crystal, case, functional, remark, "shift in the top-electrode electron injection barrier, referenced to the stoichiometric interface [eV]"
metal-ferroelectric-metal stack of (111)-oriented Pca2_1 Hf₀.₅Zr₀.₅O₂ and Pt(111) electrodes at zero bias, "6 cation planes thick, ordered alloy, fcc Pt strained to fit the film, abrupt single-domain model, polarization counted from cubic fluorite, with Ta in place of all the outermost cations and 1/2 O added for each outermost cation at its top interface, polarized away from the top interface", LDA on r2SCAN+rVV10 geometries, not checked against measurements; an electrode reconstructed; an electrode reconstructed in the reference capacitor, -0.50
a shorted capacitor of polar (Pca21) Hf0.5Zr0.5O2 (111) between Ir(111) electrodes, "6 cation planes thick, ordered alloy, fcc Ir strained to fit the film, abrupt single-domain model, polarization counted from cubic fluorite, with 1 O removed for each outermost cation at its top interface, polarized away from the top interface", r2SCAN+rVV10, not checked against measurements, -0.52
a shorted capacitor of polar (Pca21) Hf0.5Zr0.5O2 (001) between Ti-ended TiN(111) electrodes, "8 cation planes thick, ordered alloy, rock-salt TiN strained to fit the film, abrupt single-domain model, polarization counted from cubic fluorite, with 1/2 O removed and 1/2 N added for each outermost cation at its top interface, polarized away from the top interface", r2SCAN+rVV10, not checked against measurements; the film became distorted at an interface; the reference film became distorted at an interface, 0.19
a shorted capacitor of wurtzite Al0.67Sc0.33N (0001) between Mo(110) electrodes, "8 cation planes thick, ordered alloy with zigzag chains of the rarer cation, bcc Mo strained to fit the film, abrupt single-domain model, with Sc in place of all the outermost cations at its top interface, polarized away from the top interface", r2SCAN+rVV10, "not checked against measurements; carriers spilled into the film in r2SCAN+rVV10, so barriers and fields reflect a pinned band edge, not the interface", -1.53
"w-Al₀.₆₇Sc₀.₃₃N(0001) capacitor (Pt(111) electrodes, shorted, V = 0)", "8 cation planes thick, ordered alloy with zigzag chains of the rarer cation, fcc Pt strained to fit the film, abrupt single-domain model, with Sc in place of all the outermost cations at its top interface, polarized toward the top interface", r2SCAN+rVV10, not checked against measurements, 0.85
a shorted capacitor of polar (Pca21) ZrO2 (001) between W(110) electrodes, "8 cation planes thick, bcc W strained to fit the film, abrupt single-domain model, polarization counted from cubic fluorite, with 1 O added for each outermost cation at its top interface, polarized toward the top interface", RPBE on r2SCAN+rVV10 geometries, not checked against measurements, -0.58